Computed values

crystal  system  functional  saddle-point distance R(H···Cl) of the bond formed in the reaction [Å]  saddle-point distance R(As···O) of the bond formed in the reaction [Å]  TS bond length of the scissile O-H bond [Å]  TS bond length of the scissile As-Cl bond [Å]
α-cristobalite SiO2(101) with 4.9 single silanols per nm²  reaction O-H* + AsCl3 → O-AsCl2* + HCl (first ligand exchange), 1.63 nm² cell  r²SCAN+rVV10  2.42  2.17  0.98  2.44